* TiO₂-II, Ti-site Rh, 1-in-8 replacement: MS-B86bl computed energy separation between the highest filled and lowest empty states 0.361 eV
* CuSnSb (space group F-43m), Ni substituting for Cu, 1 in 8: GGA-PBEsol computed energy separation between the highest filled and lowest empty states 0.000 eV
* SrHOBr (space group C2/m), N substituting for O, 1 in 8: evGW@r2SCAN computed energy separation between the highest filled and lowest empty states 4.956 eV
* IrLi₃O₄ (space group P-1): HSE computed energy separation between the highest filled and lowest empty states 2.043 eV, largest local magnetic moment (spin contribution) 1.192 Bohr magnetons
* CuLi₆B₄O₁₀ (space group P1), neutral Li vacancy defect (site 2 of 6), supercell of 42 atoms: HSE computed energy separation between the highest filled and lowest empty states 2.032 eV, cell spin magnetic moment 1 Bohr magnetons, largest local magnetic moment (spin contribution) 0.746 Bohr magnetons
* alpha-InCuSe₂, In-site Ru, 1-in-8 replacement: HSE12s (remark: doubtful: the run may have ended in a false, metastable or unconverged electronic or spin state) computed energy separation between the highest filled and lowest empty states 0.000 eV
* BiAgFr₂I₆ (space group Fm-3m), Bi-site Pb, 1-in-4 replacement: optB88-vdW computed energy separation between the highest filled and lowest empty states 0.000 eV
* TiZn₂O₄ (space group P4₃22), Zn-site Ag (6-fold site), 1-in-8 replacement: DFT-LDA computed energy separation between the highest filled and lowest empty states 0.000 eV
* SnSi₇C₂Ge₆ (space group Cm), C-site B (4-fold site), 1-in-6 replacement: optB86b-vdW computed energy separation between the highest filled and lowest empty states 0.000 eV
* Zn2SiO4 (space group I-42d), C substituting for O, 1 in 16: CAM-B3LYP computed energy separation between the highest filled and lowest empty states 5.843 eV
* HfSrO₃ (space group Cmcm), Sr-site Ru (4-fold site), 1-in-8 replacement: DSH computed energy separation between the highest filled and lowest empty states 3.663 eV, cell spin magnetic moment 2 Bohr magnetons, largest local magnetic moment (spin contribution) 1.483 Bohr magnetons
* MgMnC2O6 (space group R-3), Fe substituting for Mn, 1 in 4: DSH computed energy separation between the highest filled and lowest empty states 7.547 eV, cell spin magnetic moment 19 Bohr magnetons, largest local magnetic moment (spin contribution) 4.697 Bohr magnetons
* GaIn₃As₃Sb (space group P1): HSE computed energy separation between the highest filled and lowest empty states 0.000 eV
* In₄P₂AsSb (space group P-4m2), Sb-site Ge, 1-in-4 replacement: GGA-PBEsol computed energy separation between the highest filled and lowest empty states 0.000 eV
* thortveitite-type Y₂Si₂O₇, Si-site Ru, 1-in-6 replacement: MS1 computed energy separation between the highest filled and lowest empty states 1.847 eV
* Ga₄TeSe₃ (space group Pmn2₁), Te-site Br, 1-in-4 replacement: PBEsol+D3 computed energy separation between the highest filled and lowest empty states 0.000 eV
* SnCdPAs (space group P1), P-site Se, 1-in-10 replacement: MS1 computed energy separation between the highest filled and lowest empty states 0.000 eV
* SnGe₃Te₄ (space group R3m), Ge-site Al, 1-in-12 replacement: HSE computed energy separation between the highest filled and lowest empty states 0.000 eV
* chalcopyrite SnCdAs₂, Cd-site W, 1-in-8 replacement: HSE computed energy separation between the highest filled and lowest empty states 0.000 eV
* Cs2TeO3 (space group P3), Bi substituting for Te, 1 in 6: DD-r2SCANH computed energy separation between the highest filled and lowest empty states 3.407 eV, cell spin magnetic moment 1 Bohr magnetons, largest local magnetic moment (spin contribution) 0.267 Bohr magnetons
* Ga₃Fe (space group P4₂/mnm), Ga-site Hf (2-fold site), 1-in-24 replacement: DFT-LDA computed energy separation between the highest filled and lowest empty states 0.000 eV
* AlInN₂ (space group R3m), N-site As (next to 1 Al and 3 In), 1-in-16 replacement: r²SCAN computed energy separation between the highest filled and lowest empty states 0.000 eV
* Ga₃In₅As₃Sb₅ (space group Cm), As-site Te (site 1 of 3), 1-in-6 replacement: DFT-LDA computed energy separation between the highest filled and lowest empty states 0.000 eV
* Sr2CoZnO2Se2 (space group Cm), neutral Co vacancy, 32-atom cell: GGA-PBEsol computed energy separation between the highest filled and lowest empty states 0.000 eV